Crystal; Case; Theory; Result
fluorinated α-Al2O3(0001) with 15.3 F/nm²; ligand transfer F* + GeCl4 → Cl* + GeFCl3, which hands Cl to a top Al atom (originally bonded to 3 O and 3 F), 1.37 nm² supercell; r2SCAN+rVV10; "QTAIM charge of the reacting Al atom in the transition state 2.61 e; QTAIM charge of the reacting F atom in the transition state -0.81 e; QTAIM charge of the reacting Ge atom in the transition state 2.06 e; QTAIM charge of the reacting Cl atom in the transition state -0.69 e"
otherwise uncovered (10-10) surface of AlN; reaction H* + H* → H2(g) (recombinative desorption) at two bonded surface atoms (Al-H and N-H), 1.23 nm² supercell; r2SCAN+rVV10; "Bader net atomic charge on the reacting Al atom, transition state 2.49 e; Bader net atomic charge on the reacting N atom, transition state -2.30 e"
alpha-cristobalite SiO2 (101) surface, single silanol coverage 4.9 /nm²; "reaction O-AlMe(OiPr)* + NH3 → O-Al(NH2)(OiPr)* + CH4 (co-reactant's ligand exchange; following O-H* + AlMe2(OiPr) → O-AlMe(OiPr)* + CH4; the grafted Al is bonded to one O and one OH of the surface), 1.63 nm² supercell"; r2SCAN+rVV10; "Bader net atomic charge on the reacting Al atom, transition state 2.56 e; Bader net atomic charge on the reacting C atom, transition state -0.62 e; Bader net atomic charge on the reacting N atom, transition state -1.42 e; Bader net atomic charge on the reacting H atom, transition state 0.35 e"
pristine (110) surface of NiAl; "reaction Hf(NMe2)4 → C8H23HfN4* + H* (by C-H scission; Hf(NMe2)4 = tetrakis(dimethylamido)hafnium) at a full inhibitor layer of aniline (bound by aniline → C6H6N* + ½ H2; 4.3 per nm²), less one molecule per cell,, surface cell area 0.92 nm²"; r2SCAN+rVV10; "Bader net atomic charge of the reacting Al at the saddle point 1.63 e; Bader net atomic charge of the reacting C at the saddle point 0.50 e; Bader net atomic charge of the reacting H at the saddle point -0.27 e"